First-principles data

MoNi2Si3 in R3m, Re substituting for Mo, 1 in 4 by BEEF-vdW => density of states within about 0.4 eV of the Fermi level 0.494 states/eV per atom
Ga2BP3 in Cm, (010) surface, 10.9 Å film by HSE06 => electron affinity 4.7 eV
Nb3Ti4N7 in C2/m, No. 12, neutral interstitial carbon atom, 42-atom cell by r2SCAN => largest shift of a host atom 1.111 Å
Al2ZnPt3Zr3, slab cut parallel to the (010) plane, about 12 Å thick ({10-10} on the underlying hexagonal axes), with Cu for the outermost Pt by PBEsol => work function 3.8 eV
CaLa3Pt2 in Pmc21, (110) surface, 4.3 Å film by HSE06 => work function 2.7 eV
TiLu2O5 in C2/c, No. 15, neutral lutetium vacancy, 32-atom cell by TM => net spin moment of the cell 1 μB, largest spin moment on one atom 0.654 μB
Bi3Rh4PS4 in R3, No. 146 by MACE-MPA-0+D3(BJ) (machine-learned potential) => volume 18 Å³/atom
PdMnO4, fluorine substitutional on oxygen (next to 2 Mn and 1 Pd) in a sheet, 1 in 24 by HSE06 (remark: not the ground state) => electron affinity 6.0 eV
Ruddlesden-Popper SnBa2O4 in I4/mmm, No. 139, gold substitutional on tin, 1 in 5 by r2SCAN => substitution energy 6.2 eV
Ag6Al in C2/m, Pt substituting for Ag (next to 11 Ag and 1 Al), 1 in 24 by r2SCAN+SOC => substitution energy -0.4 eV
PtGaSi in P4/nmm by optB88-vdW => density of states within about 0.4 eV of the Fermi level 0.309 states/eV per atom
LiCNS(010) in Pnma, No. 62, 5.4 Å film by N12-SX (remark: doubtful: the cells may differ in a second way, such as a distortion that only some of them made, so their differences needn't come from the stated change) => calculated smallest direct gap 5.141 eV
Zr4HfCN4 in I4mm, No. 107, lead substitutional on zirconium (site 3 of 4), 1 in 20 by PBEsol => substitution energy 7.1 eV
In3Ga5Se4S4 in Pm by r2SCAN => electron effective mass 0.21 m_e
KB2TaO6 in Pmn2_1, No. 31, nitrogen substitutional on oxygen (site 2 of 4), 1 in 24 by r2SCAN+rVV10 => net spin moment of the cell 1 μB, largest spin moment on one atom 0.667 μB
RhPoBr, neutral Po vacancy in a sheet, 36-atom cell, from the pure elements by LAK (remark: doubtful: it includes the strain energy of another functional's geometry) => formation energy 2.6 eV
Zn2Cu4Ca, slab cut parallel to the (101) plane, about 8 Å thick (on the ordered crystal's own axes), with Mn for the outermost Cu by HSE06 => density of states within about 0.2 eV of the Fermi level 0.399 states/eV per atom, spin polarisation near the Fermi level -6.82 %, largest spin moment on one atom 4.279 μB
Sn2YMg in I-42m, No. 121, neutral magnesium self-interstitial, 32-atom cell by TM => density of states within about 0.4 eV of the Fermi level 0.310 states/eV per atom
Mo3Nb2 in R-3m, No. 166, neutral molybdenum vacancy (next to 2 Mo and 6 Nb), 35-atom cell by PBEsol => density of states within about 0.4 eV of the Fermi level 0.664 states/eV per atom
ScInN2 in Pmma, (010) surface, 8.1 Å film by HISS => ionization potential 4.3 eV
Ge2S3Se in Cm, I substituting for Se, 25% I by HSE06+D3(BJ) => calculated widest gap near the Fermi level 1.747 eV, calculated gap between filled and empty levels 0.000 eV
Y2CS in P63/mmc, (11-20) surface, 7.3 Å film by r2SCAN => ionization potential 3.3 eV
Ba2Ag2NiO2Se2 in I4/mmm, Sb substituting for Se, 1 in 8 by r2SCAN (remark: doubtful: the cells may be in different spin or electronic states, so their differences needn't come from the stated change) => substitution energy 1.9 eV
SrMg2Y in P4/mmm, neutral Y-on-Sr antisite, 32-atom cell, from the pure elements by BEEF-vdW (remark: doubtful: it includes the strain energy of another functional's geometry) => formation energy 0.2 eV
NiNb2Si2 in Immm, No. 71 by PBEsol => formation energy -0.8 eV/atom
ScY3O6 in R-3, No. 148, sulfur substitutional on oxygen (site 2 of 2), 1 in 24 by HSE06 => substitution energy 3.2 eV
wurtz-stannite ZnCu2SiS4 by LDA => calculated widest gap near the Fermi level 1.169 eV, calculated gap between filled and empty levels 1.169 eV [observed: band gap 2.99 eV (wurtz-stannite, indirect, E perpendicular to c, extrapolated to 0 K)]
LaRu2Si2N in I4/mmm by r2SCAN => formation energy -1.0 eV/atom
Cd5MgS2Se4 in Cm, No. 8 by PET-OMAD-S (machine-learned potential) => volume 27 Å³/atom
In3PdRh2Y3 in P-62m, No. 189 by PBEsol => density of states within about 0.2 eV of the Fermi level 0.673 states/eV per atom
Sn5BaTe6(010) in C2/m, No. 12, 20.4 Å film by sX-LDA => ionization potential 5.1 eV
A15 PtTi3, iridium substitutional on platinum, 1 in 8 by PBEsol => substitution energy 0.4 eV